First-principles data

With HSE06@PBE, we obtain for tetragonal PbAg2O2 (lead silver oxide) (I41/amd, No. 141) a calculated band gap of 1.89 eV.
With HSEsol, we obtain for tetragonal Cd4ZnSe5 (cadmium zinc selenide) (I-4m2, No. 119) (+1.6% uniaxial strain parallel to [001]) a calculated band gap of 1.43 eV.
With HSE06@PBE, we obtain for trigonal CdZn3Te4 (cadmium zinc telluride) (P3m1, No. 156) a calculated band gap of 1.54 eV.
With HSE06@PBE, we obtain for rhombohedral Li1 N1 O3 (R-3c, No. 167) a calculated band gap of 5.24 eV.
With AM05, we obtain for tetragonal Sc2ZnSi (scandium zinc silicide) (P4/mmm, No. 123) (at 1.5 GPa) a calculated band gap of 0.00 eV.
Calculations on InPS2Te2 (C2) (-1% biaxial strain in the (001) plane) with r2SCAN+D3(BJ) yield a calculated band gap of 0.50 eV.
Calculations on orthorhombic NaTa3O8 (sodium tantalum oxide) (Pmmn, No. 59) (uniaxial ε_[010] = +2.4%, ε_⊥ = 0) with SCAN yield a calculated band gap of 3.60 eV.
With GGA-PBEsol, we obtain for β-Sn3N4 (+1% uniaxial strain parallel to [0001]) (remark: doubtful: the gap is so narrow that the bands may be crossed or inverted) a calculated band gap of 0.09 eV. In the lab, unstrained Sn3N4 (γ, spinel, Fd-3m) shows a band gap of 1.6 eV (direct, approximate).
With GGA-PBEsol, we obtain for Ta4CN3 (R-3m) (at 5 GPa) a calculated band gap of 0.00 eV.
With GGA-PBE, we obtain for hexagonal Ti-Al compound TiAl (P-6m2, No. 187) (-0.8% (11-20) biaxial strain) a calculated band gap of 0.00 eV. Experiment gives unstrained TiAl (phase not stated) a band gap of 0 eV (metallic, no gap).
Calculations on orthorhombic Cl1 H1 Li2 O1 (Pnma, No. 62) (+2.4% (001) biaxial strain) with GGA-PBE yield a calculated band gap of 5.25 eV.
Calculations on cubic PbTiO3 with GW (G0W0@PBE) yield a calculated band gap of 2.83 eV.